Crystal	Symmetry	Theory	Formation energy per atom [eV/atom]
Mo₅Nb	Cmmm	PET-OMat-S (machine-learned potential)	-0.05